intermetallic La5Al4 (C2/m, #12) by r2SCAN => unscreened plasma energy of the conduction electrons 2.57 eV, minimum Drude plasma frequency over polarization directions 2.25 eV, lowest bulk plasmon energy 11.81 eV, plasmonic figure of merit −ε′/ε″ at 633 nm 0.20, solar-weighted absorptance of an optically thick sample 38 %, daylight transmittance of a 10 nm film 21 %
Ti5Ni4Ir (P4/mmm) by r2SCAN => unscreened plasma energy of the conduction electrons 3.79 eV, minimum Drude plasma frequency over polarization directions 1.30 eV, lowest bulk plasmon energy 14.66 eV, solar-weighted absorptance of an optically thick sample 44 %, daylight transmittance of a 10 nm film 31 %, hyperbolic bandwidth 0.00 eV
intermetallic CrPd2Ag (P4/mmm, #123) by r2SCAN => unscreened plasma energy of the conduction electrons 4.78 eV, minimum Drude plasma frequency over polarization directions 4.47 eV, plasmonic figure of merit −ε′/ε″ at 633 nm 0.50, solar-weighted absorptance of an optically thick sample 36 %, daylight transmittance of a 10 nm film 33 %, hyperbolic bandwidth 0.00 eV
YbNiIn4 (Cmcm) by r2SCAN => unscreened plasma energy of the conduction electrons 4.44 eV, minimum Drude plasma frequency over polarization directions 3.49 eV, lowest bulk plasmon energy 12.02 eV, plasmonic figure of merit −ε′/ε″ at 633 nm 0.34, solar-weighted absorptance of an optically thick sample 33 %, daylight transmittance of a 10 nm film 18 %
intermetallic Ti2Ta3Ru (P6_3/mmc, #194) by r2SCAN => unscreened plasma energy of the conduction electrons 2.92 eV, minimum Drude plasma frequency over polarization directions 1.95 eV, lowest bulk plasmon energy 18.58 eV, plasmonic figure of merit −ε′/ε″ at 633 nm 0.38, solar-weighted absorptance of an optically thick sample 38 %, daylight transmittance of a 10 nm film 22 %
In3Au2PtSc2Y (Amm2, #38) by r2SCAN => unscreened plasma energy of the conduction electrons 3.53 eV, minimum Drude plasma frequency over polarization directions 2.23 eV, lowest bulk plasmon energy 11.51 eV, solar-weighted absorptance of an optically thick sample 45 %, daylight transmittance of a 10 nm film 23 %, hyperbolic bandwidth 0.25 eV
ScMoB2 (Amm2) by r2SCAN => unscreened plasma energy of the conduction electrons 4.44 eV, minimum Drude plasma frequency over polarization directions 2.55 eV, lowest bulk plasmon energy 20.89 eV, solar-weighted absorptance of an optically thick sample 50 %, daylight transmittance of a 10 nm film 25 %, hyperbolic bandwidth 0.61 eV
nickel germanide (Ni2Ge) (P-1, #2) by r2SCAN => unscreened plasma energy of the conduction electrons 4.30 eV, minimum Drude plasma frequency over polarization directions 3.21 eV, lowest bulk plasmon energy 19.22 eV, plasmonic figure of merit −ε′/ε″ at 633 nm 0.19, solar-weighted absorptance of an optically thick sample 41 %, daylight transmittance of a 10 nm film 29 %
intermetallic Mg6AuGa5 (Cmmm, #65) by r2SCAN => unscreened plasma energy of the conduction electrons 8.90 eV, minimum Drude plasma frequency over polarization directions 8.73 eV, lowest bulk plasmon energy 13.12 eV, plasmonic figure of merit −ε′/ε″ at 633 nm 5.3, solar-weighted absorptance of an optically thick sample 12 %, daylight transmittance of a 10 nm film 36 %
intermetallic Mg5TaIr6 (Immm, #71) by r2SCAN => unscreened plasma energy of the conduction electrons 5.50 eV, minimum Drude plasma frequency over polarization directions 4.82 eV, lowest bulk plasmon energy 19.35 eV, plasmonic figure of merit −ε′/ε″ at 633 nm 0.02, solar-weighted absorptance of an optically thick sample 39 %, daylight transmittance of a 10 nm film 25 %
NbV2Rh3 (P4/mmm) by r2SCAN => unscreened plasma energy of the conduction electrons 5.31 eV, minimum Drude plasma frequency over polarization directions 3.82 eV, lowest bulk plasmon energy 10.28 eV, plasmonic figure of merit −ε′/ε″ at 633 nm 0.01, solar-weighted absorptance of an optically thick sample 34 %, daylight transmittance of a 10 nm film 11 %
intermetallic Sr4AlSn3 (Pmm2, #25) by r2SCAN => unscreened plasma energy of the conduction electrons 2.06 eV, minimum Drude plasma frequency over polarization directions 0.59 eV, lowest bulk plasmon energy 10.94 eV, solar-weighted absorptance of an optically thick sample 59 %, daylight transmittance of a 10 nm film 27 %, hyperbolic bandwidth 0.40 eV
PtY4TeSe2 (P2/m, #10) by r²SCAN+rVV10 => unscreened plasma energy of the conduction electrons 2.77 eV, minimum Drude plasma frequency over polarization directions 2.40 eV, lowest bulk plasmon energy 15.33 eV, solar-weighted absorptance of an optically thick sample 59 %, daylight transmittance of a 10 nm film 57 %, hyperbolic bandwidth 0.00 eV
magnesium platinum silicide (MgPtSi) (Pnma, #62) by r2SCAN => unscreened plasma energy of the conduction electrons 5.21 eV, minimum Drude plasma frequency over polarization directions 4.53 eV, lowest bulk plasmon energy 18.96 eV, plasmonic figure of merit −ε′/ε″ at 633 nm 0.56, solar-weighted absorptance of an optically thick sample 35 %, daylight transmittance of a 10 nm film 31 %
NiPS (P2_13, #198) by r2SCAN => unscreened plasma energy of the conduction electrons 2.89 eV, lowest bulk plasmon energy 22.16 eV, solar-weighted absorptance of an optically thick sample 52 %, daylight transmittance of a 10 nm film 29 %, average imaginary part of the interband relative permittivity (800–2500 nm) 27
intermetallic La3In (I4/mmm, #139) by r2SCAN => unscreened plasma energy of the conduction electrons 3.86 eV, minimum Drude plasma frequency over polarization directions 3.72 eV, lowest bulk plasmon energy 9.80 eV, plasmonic figure of merit −ε′/ε″ at 633 nm 0.51, solar-weighted absorptance of an optically thick sample 33 %, daylight transmittance of a 10 nm film 20 %